{"compound": "CrPS4", "space_group": "C2/m", "method": "r2SCAN+rVV10", "spontaneous polarisation [μC/cm²]": 0.0}